First-principles data

| Formula | System | Functional | Remark | Result |
|---|---|---|---|---|
| Si0.5Ge0.5(100)(2×1) with one Cl per dimer atom | etch step (*Ge)(*Si)SiCl2 + Cl(g) → (*Si)SiCl3 + *Ge• (Cl• breaking the Si-Ge back bond, from the Si side; once the site has reacted with 1 Cl2), 1.22 nm² cell | RPBE//r2SCAN+rVV10 | not checked against measurements; includes the strain of a crowded layer; its electronic state is in doubt; one random arrangement of the alloy; without the halogen atom's spin-orbit coupling | product energy with respect to the separated reactants -1.64 eV |
| loss of one H atom from adsorbed SiH2Cl2 to the Mo(321) surface, leaving SiHCl2* and H* | - | r2SCAN+rVV10//rev-vdW-DF2 | not checked against measurements | reaction energy relative to isolated adsorbed species, without coadsorbate interactions -3.07 eV |
| a-HfO2 with a surface OH coverage of 6.7 per nm² | reaction [C2H5O]* + MoCl5 → Cl* + [C2H5O]MoCl4 at a full inhibitor layer of ethanol (bound by EtOH + OH* → C2H5O* + H2O; 5.9 per nm²), less one molecule per cell,, 1.19 nm² cell | HSE06-D3(BJ)//r2SCAN+rVV10 | not checked against measurements; in the adsorbed product the ligand only bridges to the surface; one patch of a glass that a learned potential made | ΔE, separated reactants → adsorbed products -2.31 eV |
| bare W(110) surface | reaction MoOCl4 → MoOCl3* + Cl* at a full inhibitor layer of bis(dimethylamino)dimethylsilane (bound by SiMe2(NMe2)2 → SiC4H12N* + C2H6N*; 1.3 per nm²), less one molecule per cell,, 1.48 nm² cell | optB88-vdW//r2SCAN+rVV10 | not checked against measurements | ΔE, separated reactants → adsorbed products -6.51 eV |
| loss of one H atom from adsorbed CHCCC to the Ru(10-15) surface, leaving CCCC* and H* | - | RPBE//rev-vdW-DF2 | not checked against measurements | reaction energy relative to isolated adsorbed species, without coadsorbate interactions -0.01 eV |
| reaction Si(CH3)3(OC(CF3)(CHC(CF3)(O)))* → hfac* + Si(CH3)3* on Cu(111) | hfac: hexafluoroacetylacetonate | RPBE//rev-vdW-DF2 | not checked against measurements | reaction energy relative to isolated adsorbed species, without coadsorbate interactions -0.24 eV |
| a-Al2O3 with a surface OH coverage of 7.2 per nm² | reaction Ru(dmbd)(CO)3 → Ru(dmbd)(CO)2* + CO (Ru(dmbd)(CO)3 = tricarbonyl(2,3-dimethylbutadiene)ruthenium), 1.11 nm² cell | rev-vdW-DF2//r2SCAN+rVV10 | not checked against measurements; one patch of a glass that a learned potential made; the slab has a lower form | ΔE, separated reactants → adsorbed products 0.30 eV; overall reaction energy, separated reactants to separated products 0.44 eV; byproduct desorption energy, E_des 0.14 eV |
| CCHCC* → CHC* + C2* reaction on silicon-terminated PtSi(011) (axes b < a < c) | - | RPBE//rev-vdW-DF2 | not checked against measurements | reaction energy relative to isolated adsorbed species, without coadsorbate interactions 1.15 eV |
| the reaction BH3* → BH2* + H* on Rh(111) precovered with 4.0 Cl per nm² | 1.01 nm² cell | r2SCAN+rVV10//rev-vdW-DF2 | not checked against measurements; the slab's lower magnetic state isn't used | reaction energy relative to isolated adsorbed species, without coadsorbate interactions -0.04 eV |
| reaction Co(CH3)Cl* + H* → CoCl* + CH4* on the Co(0001) surface | - | RPBE//rev-vdW-DF2 | this method puts whole depositions too far uphill | reaction energy relative to isolated adsorbed species, without coadsorbate interactions -0.53 eV |
| surface decomposition of HN(CH3)2* to N(CH3)2* + H* on the Si termination of tetragonal-phase MoSi2(112) | - | r2SCAN+rVV10//rev-vdW-DF2 | not checked against measurements | reaction energy relative to isolated adsorbed species, without coadsorbate interactions -0.38 eV |
| α-cristobalite SiO2(101) terminated by 4.9 non-geminal single silanol groups per nm² | reaction Ga-O-H* + Hf(NMe2)4 → Ga-O-Hf(NMe2)3* + HNMe2 (next cycle's ligand exchange; following O-H* + GaMe3 → O-GaMe2* + CH4 and then O-GaMe2* + H2O → O-GaMe(OH)* + CH4 and then O-GaMe(OH)* + H2O → O-Ga(OH)2* + CH4; the grafted Ga is bonded to one O and one OH of the surface), 1.63 nm² cell | HSE06-D3(BJ)//r2SCAN+rVV10 | not checked against measurements | best-site reaction energy including product desorption, from separated reactants to separated products (best of the sites found) -1.76 eV |
| loss of one H atom from adsorbed CH3C(CH2)(CH3)NH2 to the Ir(111) surface, leaving CH3C(CH)(CH3)NH2* and H* | - | r2SCAN+rVV10//rev-vdW-DF2 | not checked against measurements | reaction energy relative to isolated adsorbed species, without coadsorbate interactions -0.32 eV |
| the reaction Ti(N(CH3)2)(Cp)* → Ti(Cp)* + N(CH3)2* on Al-terminated Al3Ti(110) | - | r2SCAN+rVV10//rev-vdW-DF2 | this method puts whole depositions too far uphill | reaction energy relative to isolated adsorbed species, without coadsorbate interactions -0.24 eV |
| Si(111) with one H on each top Si atom | etch step (*Si)SiF3 + HCl(g) → *SiH + SiClF3(g) (HCl breaking the last Si-Si back bond; once the site has reacted with 2 HF), 1.15 nm² cell | RPBE//r2SCAN+rVV10 | not checked against measurements; other bonds change too; the product probably lies well above its usual form | overall reaction energy, separated reactants to separated products -0.83 eV |
| dissociation of adsorbed OSiO into SiO* and O* on Al-terminated RuAl(100) | - | optB88-vdW//rev-vdW-DF2 | not checked against measurements | reaction energy relative to isolated adsorbed species, without coadsorbate interactions 0.96 eV |